First-principles data

We ran r2SCAN meta-GGA on SnPS3 [Pc] and found that its magnetic moment is 0.0 Bohr magnetons per atom.
When Ac2HAsO2 [Cm, monoclinic] is calculated with r2SCAN meta-GGA, the magnetic moment is 0.0 Bohr magnetons per atom.
We ran GGA-PBE on Li9Al [P4/mmm, tetragonal] and found that its magnetic moment is 0.0 Bohr magnetons per atom.
We ran r2SCAN+rVV10 on Na2CdSnSe4 [I-42m] and found that its magnetic moment is 0.0 Bohr magnetons per atom.
We ran r2SCAN+U on Co3MnF12 [P-1, triclinic] and found that its magnetic moment is 0.0 Bohr magnetons per atom.
When manganese monosulfide [P4/nmm, tetragonal] is calculated with r2SCAN+rVV10, the magnetic moment is 0.0 Bohr magnetons per atom.
When antimony telluride iodide [C2/m, monoclinic] is calculated with r2SCAN+rVV10, the magnetic moment is 0.0 Bohr magnetons per atom.
We ran r2SCAN+rVV10 on CuInS2 [Pna21] and found that its magnetic moment is 0.0 Bohr magnetons per atom.